When vanadium-doped SiGe (F-43m) with a dopant concentration of 3.7×10²⁰ atoms/cm³ (1.56% of the germanium replaced) (neutral dopants periodically arranged in the ordered alloy, cell fixed to the undoped r2SCAN one, site point group -43m) is calculated with DFT-r2SCAN (remark: not checked against measurements), the average distance from V to its nearest neighbors is 2.432 Å, the off-centre displacement of vanadium is 0.00 Å, the mag. moment/dopant is 2.47 μB and the mean NN distance dNN of the replaced atom (undoped host) is 2.402 Å.